Simulation summary

## ZnSnO (space group P1)
r2SCAN+rVV10 results
density: 5.54 g/cm³
energy above competing phases: 195 meV/atom
cohesive energy: 3.58 eV/atom
states at Fermi level: 0.02 per eV per atom

## Zn₃GeO₅ (space group P2₁, No. 4)
r2SCAN results
volume: 12.9 Å³ per atom

## Sr₂InAlO₅ (space group P2₁/c, No. 14)
r2SCAN results
density: 5.20 g/cm³
energy above competing phases: 16 meV/atom
cohesive energy: 5.46 eV/atom

## ZrW₂O₇ (space group P2₁/c, No. 14)
r2SCAN+rVV10 results
calculated least direct gap: 0.79 eV

## ZrNbMn₃Al (space group P-3m1, No. 164)
r2SCAN results
bulk modulus: 97 GPa

## Sc₂Te₃ (space group Fddd, No. 70)
r2SCAN results
density: 5.17 g/cm³
energy above competing phases: -52 meV/atom
cohesive energy: 4.42 eV/atom
measured: Sc2Te3 (hexagonal): density 5.29 g/cm³ (298 K); Sc2Te3 (phase not stated): cohesive energy 4.38 eV per atom (heats of formation)

## V₃Sn (space group Cmcm, No. 63)
r2SCAN results
remark: the magnetic order is undecided
net moment: 0.00 μB per atom

## CeCrCoB6 (space group Imm2)
r2SCAN results
shear modulus: 192 GPa
Young's modulus: 453 GPa

## MnZn₂(103) surface (space group I4/mmm, No. 139)
r2SCAN results
surface energy: 1.14 J/m²

## LiCoCr₄S₈ (space group F-43m, No. 216)
HSE06 results
calculated band gap: 0.00 eV

## ZrTiCrMn₂Ni (space group Cm, No. 8)
r2SCAN results
net moment: 0.32 μB per atom

## In2UO6 (space group P321)
r2SCAN+rVV10 results
volume: 13.3 Å³ per atom

## ScTi₃N₅ (space group P-1, No. 2)
r2SCAN results
calculated band gap: 1.30 eV

## BaMn₃S₄ (space group P2/c, No. 13)
r2SCAN results
volume: 25.3 Å³ per atom

## Sc₃V₃CH (space group Cm, No. 8)
r2SCAN results
energy of formation: -0.12 eV per atom

## Ti₄CN₂ (space group R-3m, No. 166), no spin
r2SCAN+rVV10 results
energy of formation: -1.54 eV per atom

## ScRuMoO₆ (space group Cmm2, No. 35), no spin
r2SCAN results
energy of formation: -2.23 eV per atom

## Pd₂C (space group Cmcm, No. 63)
r2SCAN results
remark: the magnetic order is undecided
net moment: 0.17 μB per atom

## Cu2Ni3S4 (space group P-3m1)
r2SCAN+rVV10 results
energy of formation: -0.34 eV per atom

## NdFeTe₃ (space group Cmcm, No. 63)
r2SCAN+rVV10 results
remark: 4f moments left out
largest atomic moment: 3.37 μB
magnetisation: 0.00 T
size of the spin polarisation at Fermi level: 0.00 %
lead of parallel spins over the best other order: -235 meV per magnetic atom

## Rh2Si (space group Fm-3m), (100) surface
PBEsol results
surface energy: 2.26 J/m²

## AgTiF₆ (space group C2, No. 5)
r2SCAN+U results
bulk modulus: 13 GPa

## BiNiO₂F (space group P4mm, No. 99)
r2SCAN+rVV10 results
volume: 12.9 Å³ per atom

## K₄CdAsP (space group Cm, No. 8)
r2SCAN results
energy of formation: -0.45 eV per atom